Calculated properties

At the r²SCAN+rVV10 level, AgBiTe₂ [R3̄m, #166] shows a lowest antisite pair formation energy of 0.49 eV. At the r2SCAN meta-GGA level, a neutral O vacancy in ScNb2O6 [P21/c] shows a net magnetic moment of the vacancy supercell relative to the pristine supercell of -4.97 μ_B. At the r2SCAN meta-GGA level, La3RuTl [P63/m] shows an E_form of -0.5 eV/atom. According to r2SCAN meta-GGA, the Lu₃TaO₇ (110) surface [C222₁, #20] has a γ_surf of 1.2 J/m^2. At the r2SCAN meta-GGA level, LaCu6 [P21/c] shows a magnetization M of 0.0 μB per atom. At the HSE06 hybrid DFT level, CuCd2InS4 [Cm] shows a mean atomic volume of 24 Å^3/atom. According to DD-r²SCANH with spin-orbit coupling, CuInMo₂O₈ [C2/c, #15] has a computed VBM–CBM gap of 1.0 eV. According to r2SCAN meta-GGA, the Chevrel-phase LaMo₆Se₈ (112̄0) surface has a γ_surf of 0.5 J/m^2. At the r2SCAN meta-GGA level, Y₅Pt₃ [P6₃/mcm, #193] shows an elongation of the equilibrium crystal habit of 1, a flatness of the equilibrium crystal shape of 1.279, a fraction of the Wulff shape covered by the predominant {hkl} family of 28 %, an average surface energy of the equilibrium crystal shape of 1.08 J/m^2, a formation energy E_f of 5 nm NPs of -0.848 eV/atom and a Wadell sphericity of the Wulff polyhedron of 0.97. At the HSE06 hybrid DFT level, Sr₇Pa₄ZrF₄₄ [P1, #1] shows a computed smallest direct band-gap energy E_g,dir of 3.77 eV. According to HSE06 hybrid DFT, Li₂ZrTeO₆ [R3, #146] has a computed smallest direct band-gap energy E_g,dir of 5.21 eV. According to r²SCAN+rVV10, the Ra₃Lu₄O₉ (011̄2) surface [R3̄, #148] has an electron affinity E_ea calculated with a semilocal XC functional of 0.53 eV and an ionization potential (semilocal DFT) of 4.07 eV. According to r2SCAN meta-GGA, the HfTiCu (103) surface [P4/nmm, #129] has a γ_surf of 2.0 J/m^2. At the r²SCAN+rVV10 level, In₃Se₄ [C2/m, #12] shows a magnetization M of 0.0 μB per atom. According to GW (G₀W₀@HSE06), PrInTe2 [R-3m] (start: HSE06) (remark: 4f levels left out) has a computed VBM–CBM gap of 0.6 eV. At the r²SCAN, against HSE06's band edges level, interstitial Ni in LuBi₃O₆ [R3̄, #148] shows an E_C − E_D of 1.47 eV, an acceptor level position above E_v of 2.64 eV and an energy separation between the deepest defect level and the nearest band edge of 1.47 eV.